Computed values

interstitial H near the interface of amorphous ZrO2 on amorphous SiO2 (0.8 Å into the amorphous SiO2 from interface 1, bonded to 1 O at charge +1, bonded to 1 Zr at charge -1) was studied in HISS (remark: one site in one model; a metastable level in HSE06; includes a wider rearrangement of the stack; the H stays a proton, with its electrons on the stack's own atoms; not converged with the cell's size; the same calculation in HSE06 missed its lab check), where its 0/-1 trap level above the valence band edge of amorphous ZrO2 equals 3.11 eV.
an isolated pair of neutral Mo and Re atoms (lowest electronic state found, head-on collision, by centre-of-mass energy) was studied in scalar-relativistic CCSD(T) (remark: not checked against measurements), where its classical turning point at 300 eV equals 0.941 angstrom, its classical turning point at 1000 eV equals 0.714 angstrom and its classical turning point at 3000 eV equals 0.525 angstrom.
gaseous CaO (name: calcium monoxide) was studied in ωB97M-V without VV10//ωB97X-D3(BJ) (remark: not checked against measurements), where its average static electronic dipole polarizability equals 6.42 Å3.
an additional N atom in a-Ti37Al27C36 (in one cell, at the most stable site, with nearby atoms Al 1.95, Ti 2.04, Ti 2.07, Ti 2.16, Ti 2.23, Ti 2.50 Å away, without zero-point energy) was studied in DFT-r2SCAN (remark: not checked against measurements; the glass itself settled at a site, which makes this unsure; a learned potential made the glass), where its dissolution energy per atom from gaseous N2 at the most stable site equals -2.55 eV.
An O atom (bonded to 2 In and 1 Ga; to 2 In, 1 Ga and 1 Zn without the defect; 3.87 Å from the defect) at interstitial H (charge -1; as H on metal; nearest metals Ga at 1.6 Å, In at 2.6 Å, Zn at 2.7 Å, In at 3.4 Å and Ga at 3.6 Å) in a-InGaZnO4 at a low density of 4.75 g/cm³ was studied in DFT-r2SCAN (remark: not checked against measurements; a learned potential made the glass; usually not the lowest form at this charge; without the cell's charged background, about 0.2 eV higher per unit of positive charge; with the core hole its sign may differ), where its initial-state O 1s core-level shift (CLS) from the mean O binding energy in the defect-free film equals -0.48 eV and its initial-state O 1s core-level binding energy shift relative to the same atom in the defect-free structure equals -0.44 eV.
the gas-phase reaction BiFCl2 → BiCl2 + F was studied in a collision-limit estimate on CCSD(T)//PBE0-D3(BJ) (remark: not checked against measurements), where its common logarithm of an upper bound on the high-pressure-limit rate constant in s⁻¹ at 200 °C equals -27.0, its common logarithm of an upper bound on the high-pressure-limit rate constant in s⁻¹ at 300 °C equals -19.4 and its common logarithm of an upper bound on the high-pressure-limit rate constant in s⁻¹ at 400 °C equals -14.0.
the gas-phase reaction AlF3 + H2S → AlF2(SH) + HF was studied in ωB97M(2)//PBE0-D3(BJ) (remark: not checked against measurements), where its ΔH(298 K) of reaction equals 63.2 kJ mol⁻¹.
An O atom (bonded to 4 In; 3.65 Å from the defect) at an O vacancy holding one H (charge +1; as H on metal; the missing O was bonded to 3 In; nearest metals In at 1.9 Å, In at 2.0 Å, In at 2.9 Å, In at 3.6 Å and In at 3.7 Å) in In2O3 in the amorphous phase was studied in DFT-r2SCAN (remark: not checked against measurements; a learned potential made the glass; without the cell's charged background, about 0.2 eV higher per unit of positive charge; with the core hole its sign may differ), where its initial-state O 1s core-level shift (CLS) from the mean O binding energy in the defect-free film equals 0.82 eV and its initial-state O 1s core-level binding energy shift relative to the same atom in the defect-free structure equals 0.00 eV.